{"compound": "underdense amorphous InGaZnO₄ of density 5.24 g/cm³", "system": "O atom (bonded to 2 Ga and 1 Zn; 3.34 Å from the defect) at interstitial H (charge +1; as a hydroxyl; nearest metals In at 2.4 Å, In at 2.6 Å, Ga at 2.9 Å, Ga at 3.0 Å and Zn at 3.2 Å)", "method": "r2SCAN", "remark": "not checked against measurements; a learned potential made the glass; without the cell's charged background, about 0.2 eV higher per unit of positive charge; with the core hole its sign may differ", "initial-state chemical shift of the O 1s binding energy from its mean in the defect-free film [eV]": 0.04, "ΔEB(O 1s, initial state) with respect to the same site in the defect-free cell [eV]": 0.46}